Calculated properties

Compound  Space group  Case  Theory  WF [eV]
Ru2Ir  Cmcm  (021) surface  r²SCAN  4.70